First-principles data

When Ag3Cd2CuGe2Te8 (space group C2) is calculated with HSE06, the calculated energy band gap is 0.54 eV.
When Li2NaSb (space group Fm-3m) is calculated with r2SCAN, the calculated energy band gap is 1.20 eV.
As measured, bulk InS (β, orthorhombic, Pnnm) has a band gap of 2.07 eV (indirect). When a 2D form of InS (space group R-3m) (3-layer slab) is calculated with OFR2, the calculated energy band gap is 1.32 eV.
We ran HSE06 on AgAuBa4F2O4 (space group C2/m) and found that its calculated energy band gap is 3.78 eV.
When the (10-10) surface of Ru4Pt (space group P63/mmc) (4.7 Å film) is calculated with r2SCAN, the calculated energy band gap is 0.00 eV.
When Ca2Cu5Ge4Zn7 (space group Fmm2) is calculated with HSE06, the calculated energy band gap is 0.00 eV.
We ran HSE06 on the (110) surface plane of Cs2F6RuTl (space group Fm-3m) (film thickness 13.0 Å) and found that its calculated energy band gap is 2.26 eV.
When TaRh2 (space group Cmmm) is calculated with BEEF-vdW, the calculated energy band gap is 0.00 eV.